Simulation summary

Ga₃Al₃As₅Sb (space group P3m1, trigonal), Se substitutional on As (site 3 of 5), sublattice concentration 1/15
functional: PET-OMat-S (machine-learned potential)
substitution energy E_sub: -0.08 eV

Sc₂Ni₂Sn(100) surface (space group P4/mbm, tetragonal), 3.5 Å thick film
functional: PET-OMat-S (machine-learned potential)
specific surface energy: 1.39 J/m^2

Mo₂TaNbO₈ (space group Cmm2, orthorhombic)
functional: LDA
cell volume per atom: 11.1 A^3/atom

Li4RhH4 (space group I4/m), (001) surface, 4.0 Å film
functional: r²SCAN
electronic density of states near the Fermi level (within about 0.2 eV): 0.234 states/eV per atom